{"formula": "bare amorphous InGaZnO4 substrate", "case": "surface Zn atom (bonded to 3 O, and to C and Zn of the adsorbate; 1.4 Å below the adsorbate-free surface's top heavy atom) beside intact adsorbed ZnEt2, coverage 0.86 per nm²", "xc": "HSE06 ΔSCF on r2SCAN+rVV10 geometries", "remark": "its lab check passed, but had no case like this; one small patch, and a learned potential made the glass; its calibration, in a metal, may not carry over; at best metastable, as a reacted form is lower", "BE(Zn 2p3/2) relative to E_vac of the surface prior to adsorption (single-line experimental calibration) [eV]": 1027.51}